Within ωB97X-D3(BJ), the transition state for the gas-phase ligand-exchange reaction MoOCl3 + SiH2Cl2 → MoH(O)Cl2 + SiHCl3 (doublet path) is found to have a magnitude of the imaginary wavenumber of 86 1/cm, a bond length d_Mo–Si of the additional bond between the two reacting species of 3.05 Å, a Mayer bond order for the additional inter-reactant Mo-Si bond of 0.23, an overall charge on the first reactant's atoms by Hirshfeld (stockholder) partitioning of 0.01 e and a summed atomic spin populations Σρ_spin of the reactant 1 fragment of 0.99. Within ωB97X-D3(BJ), the TS of the protolysis GeCl(OCH3)3(g) + CH3OH(g) → Ge(OCH3)4(g) + HCl(g) (singlet path) is found to have a magnitude of the imaginary wavenumber of 120 1/cm and an overall charge on the first reactant's atoms by Hirshfeld (stockholder) partitioning of -0.21 e. Within ωB97X-D3(BJ), the transition state of the gas-phase oxidative addition CuCp + CH3OH → CuH(CH3O)Cp (singlet path) is found to have a magnitude of the imaginary wavenumber of 715 1/cm and an overall charge on the first reactant's atoms by Hirshfeld (stockholder) partitioning of 0.27 e. the transition state of the gas-phase oxidative addition IrCp + CH3OH → IrH(CH3O)Cp (singlet path) was studied in ωB97X-D3(BJ), where its magnitude of the imaginary wavenumber equals 1160 1/cm and its overall charge on the first reactant's atoms by Hirshfeld (stockholder) partitioning equals 0.01 e. Within ωB97X-D3(BJ), the transition state for the gas-phase ligand-exchange reaction ZrF4 + SiH2Cl2 → ZrHF3 + SiHCl2F (singlet path, step 1 of 2) is found to have a magnitude of the imaginary wavenumber of 100 1/cm, a bond length d_Zr–Si of the additional bond between the two reacting species of 2.90 Å, a Mayer bond order for the additional inter-reactant Zr-Si bond of 0.18, a bond length d_Zr–Cl of the additional bond between the two reacting species of 2.75 Å, a Mayer bond order for the additional inter-reactant Zr-Cl bond of 0.32 and an overall charge on the first reactant's atoms by Hirshfeld (stockholder) partitioning of -0.08 e. the transition state of the gas-phase ligand exchange MoCp2Cl2 + AlCl3 → MoCpCl3 + AlCpCl2 (triplet path, step 1 of 2) was studied in ωB97X-D3(BJ), where its magnitude of the imaginary wavenumber equals 48 1/cm, its overall charge on the first reactant's atoms by Hirshfeld (stockholder) partitioning equals 0.31 e and its summed atomic spin populations Σρ_spin of the reactant 1 fragment equals 1.98. the transition state of the gas-phase abstraction Rh(MeCp)(chd) + CH3 → Rh(cyclo[CH2CHCHCHCHCH])(MeCp) + CH4 (doublet path; chd: 1,3-cyclohexadiene) was studied in ωB97X-D3(BJ), where its magnitude of the imaginary wavenumber equals 1446 1/cm, its overall charge on the first reactant's atoms by Hirshfeld (stockholder) partitioning equals 0.04 e and its summed atomic spin populations Σρ_spin of the reactant 1 fragment equals 0.43. Within ωB97X-D3(BJ), the transition state of the gas-phase oxidative addition Rh(acac) + H2S → RhH(acac)(SH) (triplet path; acac: acetylacetonate) is found to have a magnitude of the imaginary wavenumber of 686 1/cm, an overall charge on the first reactant's atoms by Hirshfeld (stockholder) partitioning of 0.05 e and a summed atomic spin populations Σρ_spin of the reactant 1 fragment of 1.83.